First-principles data

compound & case & functional & remark & onset of the O K-edge absorption (where the cross-section reaches 0.25 Mb) [eV] & centroid of the O K-edge absorption (over 528 to 548 eV) [eV] & peak energy of the O K-edge absorption (1st of 3 peaks) [eV] & peak energy of the O K-edge absorption (2nd of 3 peaks) [eV] & peak energy of the O K-edge absorption (3rd of 3 peaks) [eV] \\
\hline
a-InGaZnO$_4$ (cooling rate 3 K/ps) & O atom (neighbours Zn at 1.92 Å (which has 4 O), Zn at 1.95 Å (5 O), In at 2.33 Å (5 O)), quenched, defect-free, sample ID 2, 1 eV broadening applied, energy calibrant: measured ZnO peak & r2SCAN with a full core hole & such values missed their lab check; a learned potential made the glass & 531.18 & 538.51 & 532.9 & 539.0 & 543.8 \\